formula	case	functional	remark	result
(CH3)3CNH2 adsorbed on PF3-precovered Rh(111) with 3.0 PF3 per nm²	in-plane cell area 1.01 nm²	RPBE//rev-vdW-DF2	the same calculation in rev-vdW-DF2 missed its lab check on clean surfaces	chemisorption or physisorption energy (negative if bound) -0.27 eV; change in adsorbate binding energy from the clean surface (positive = weakened, negative = strengthened) 0.05 eV
ClF3 adsorbed on a free monolayer of h-BN	coverage 0.74 per nm², intact	rev-vdW-DF2//r²SCAN+rVV10	not checked against measurements	E_slab+ads − E_slab − E_ads,free -0.41 eV